First-principles data

[r2SCAN+rVV10] bare NiSi(010), in the setting Pnma, whose b is the shortest axis, surface Si atom (bonded to 4 Ni and Si, and to N of the adsorbate; 0.2 Å above the adsorbate-free surface's top heavy atom; one of 2 alike) beside reacted N2H4 (split into 2 × NH2 (on Si)), coverage 0.89 per nm² (remark: the thin slab distorts; the surface is metastable, as it has a lower form; other products may be lower): shortest Si–Ni bond = 2.26 Å, d_max(Si–Ni) = 2.49 Å, length of the Si–Si bond = 2.49 Å, bond length between surface Si and adsorbate N = 1.71 Å